Calculated properties

We ran r2SCAN+rVV10 on the 193Ir Mössbauer spectrum of Cs2IrI2Br4 in I4/mmm and found that its Ir isomer shift relative to Ir metal is -1.31 mm/s.